DFT results

With a calculation of effective masses (r²SCAN on HSE06's structure, without spin-orbit coupling), we obtain for Sr2ZnTeO6 (Fm-3m) a hole mass in the lightest direction of 2.06 mₑ, a hole mass in the heaviest direction of 2.06 mₑ, a holes' distance to the next band at their edge of 0.00 eV, an electrons' least distance to the next band, among the states near their edge of 3.79 eV and a holes' least distance to the next band, among the states near their edge of 0.00 eV.